Formula; Symmetry; System; experiment; Method; Result
ordered Hf0.25Zr0.75N; #221; -; -; MACE-MPA-0 (machine-learned potential); "G_VRH 125.0 GPa; Young's modulus E in the Hill approximation 322.9 GPa; single-crystal elastic constant C11 493.6 GPa; single-crystal elastic constant C12 140.7 GPa; single-crystal elastic constant C44 98.95 GPa; polycrystalline Poisson's ratio ν (Hill average) 0.292"
rock-salt SeSn; #225; -; SeSn (α, Pnma): shear modulus 16 GPa, Young's modulus 39 GPa, Poisson's ratio 0.22; r²SCAN; "G_VRH 32.29 GPa; Young's modulus E in the Hill approximation 80.78 GPa; single-crystal elastic constant C11 137.5 GPa; single-crystal elastic constant C12 12.27 GPa; single-crystal elastic constant C44 20.03 GPa; polycrystalline Poisson's ratio ν (Hill average) 0.251"
Ge11Sn; P3m1; -; -; SevenNet-0 (machine-learned potential); "G_VRH 11.66 GPa; Young's modulus E in the Hill approximation 32.00 GPa; single-crystal elastic constant C11 54.85 GPa; single-crystal elastic constant C12 30.59 GPa; single-crystal elastic constant C13 33.64 GPa; single-crystal elastic constant C33 74.72 GPa"
AuCu2NiSn2; #107; -; -; PET-OMat-S (machine-learned potential); "G_VRH 33.52 GPa; Young's modulus E in the Hill approximation 90.52 GPa; single-crystal elastic constant C11 128.3 GPa; single-crystal elastic constant C12 79.50 GPa; single-crystal elastic constant C13 90.96 GPa; single-crystal elastic constant C33 126.9 GPa"
Ca2ZrTiO6; P4/mmm; on the lattice of Sr2ZrTiO6; -; GGA-PBE; "G_VRH 84.49 GPa; Young's modulus E in the Hill approximation 211.5 GPa; single-crystal elastic constant C11 252.1 GPa; single-crystal elastic constant C12 104.7 GPa; single-crystal elastic constant C13 71.63 GPa"
GaP; #186; on the lattice of InP; unstrained GaP (F-43m): shear modulus 56 GPa (polycrystal, 298 K), Young's modulus 142 GPa; PET-OMat-S (machine-learned potential); "G_VRH 33.87 GPa; Young's modulus E in the Hill approximation 62.44 GPa; single-crystal elastic constant C11 64.50 GPa; single-crystal elastic constant C12 -2.74 GPa; single-crystal elastic constant C13 -7.77 GPa; single-crystal elastic constant C33 69.55 GPa"
ordered Cs0.5Rb0.5H; #123; -; -; PET-OMAD-S (machine-learned potential); "G_VRH 8.03 GPa; Young's modulus E in the Hill approximation 20.01 GPa; single-crystal elastic constant C11 22.93 GPa; single-crystal elastic constant C12 10.67 GPa; single-crystal elastic constant C13 5.60 GPa; single-crystal elastic constant C33 28.59 GPa"
Br6Cs5Rb; #10; -; -; GGA-PBE; "G_VRH 6.64 GPa; Young's modulus E in the Hill approximation 16.92 GPa"